Simulation summary

| compound | symmetry | case | theory | result |
|---|---|---|---|---|
| Si2CS2 | I-4m2 | - | rev-vdW-DF2 | atomic volume 16.4 Å3/atom |
| orthorhombic Ca2N | Pbcn | - | r²SCAN | E_form -0.71 eV atom⁻¹ |
| trigonal Rb3KBa4Ti4Nb4O24 | P3m1 | - | r²SCAN | E_form -3.06 eV atom⁻¹ |
| orthorhombic YScSi2O4N2 | Pbca | - | r²SCAN | magnetic moment 0.00 μB/atom |
| orthorhombic La3SbO3 | Pnma | - | r²SCAN | E_form -3.08 eV atom⁻¹ |
| orthorhombic LiNiCr(PO4)2 | Pmma | - | r2SCAN+U | atomic volume 10.0 Å3/atom |
| orthorhombic Rb2Mg3Te4 | Ibam | - | r2SCAN+rVV10 | E_form -1.18 eV atom⁻¹ |
| orthorhombic LiY2Mg2AlB12 (101) surface | Pmc21 | - | r²SCAN | surface energy 2.11 J m⁻² |
| orthorhombic NaAlBiSb3 | Pnma | temperature: 300 | Boltzmann equation in PET-MAD, on a structure that the potential relaxed and DFT didn't | wave-like tunneling fraction of κL at room temperature from the Boltzmann transport equation with a machine learning potential 18.20 %; Γ_4ph/Γ_total of heat-carrying modes (300 K, BTE, ML potential) 19.3 %; phonon mean free path at 50% cumulative lattice thermal conductivity at room temperature (BTE, machine-learning potential) 4.6 nm; MLIP lattice thermal conductivity in the a direction at room temperature from the phonon BTE 0.35 W/(m·K); MLIP-based phonon thermal conductivity in the b direction at room temperature from Boltzmann transport theory 0.96 W/(m·K); c-axis κ_lat at room temperature from Boltzmann transport with a machine-learned force field 0.30 W/(m·K) |
| cubic AcIn3 (221) surface | Pm-3m | - | GGA-PBEsol | surface energy 0.71 J m⁻² |
| orthorhombic Y5In2O2 | Imma | - | r²SCAN | r2SCAN resistivity of a square wire of width 8 nm at room temperature, including any spin-orbit correction 89.8 uOhm cm; Drude relaxation time at room temperature (r2SCAN, with any spin-orbit correction) 12.0 fs; Ziman resistivity ρe-ph at T = 77 K (r²SCAN plus SOC correction, if any) 20.49 uOhm cm; r2SCAN plasma energy including any spin-orbit correction 1.92 eV; r2SCAN phonon-limited temperature coefficient of resistivity α at room temperature with any correction for spin-orbit coupling 0.360 % per K; ρ_max/ρ_min over crystal directions 2.31 |
| tetragonal AgGaSiTe4 | I-4 | temperature: 300 | Boltzmann equation in r2SCAN+rVV10 | isotropically averaged lattice contribution to the thermal conductivity at room temperature (vdW-corrected r2SCAN) 2.51 W/(m·K); smallest principal value of the lattice thermal conductivity tensor at room temperature from the Boltzmann transport equation with r²SCAN 2.30 W/(m·K); max-to-min anisotropy ratio of the phonon thermal conductivity at room temperature from r²SCAN BTE calculations 1.27; r2SCAN Boltzmann-equation mean phonon linewidth relative to frequency at room temperature 1.45 %; Wigner coherence term as a fraction of the total lattice thermal conductivity at room temperature (r2SCAN, Boltzmann transport) 1.99 % |
| monoclinic Mg5In6 | C2/m | - | phonons alone in r2SCAN, at 300 K | electron mean free path λ at room temperature (r2SCAN, with any SOC correction) 12.8 nm; ρph(300 K) from r2SCAN with any SOC correction 8.46 uOhm cm |
| tetragonal La2P3N7 | P-421m | temperature: 300 | r²SCAN | c-axis phonon thermal conductivity κph at room temperature (Boltzmann transport equation, r²SCAN meta-GGA) 14.45 W/(m·K) |
| tetragonal Y2InSi2 (211) surface | P4/mbm | - | r²SCAN | electron work function 3.85 eV |
| tetragonal In2SiTe | I-42d | - | r2SCAN+rVV10 | B0 48 GPa |